{"compound": "zinc-blende ZnS", "measured": "band gap 3.54 eV (zincblende, 300 K, direct)", "method": "LDA", "calculated smallest direct gap [eV]": 2.133}